GGA-PBEsol run on Sc2NiGa in P4/mmm finished: density of states within about 0.2 eV of the Fermi level = 0.598 states/eV per atom, mean Fermi velocity = 3.743 10⁵ m/s, shear modulus (Hill average) = 45.29 GPa, Young's modulus (Hill average) = 118.2 GPa, elastic constant C11 = 149.0 GPa, elastic constant C12 = 73.69 GPa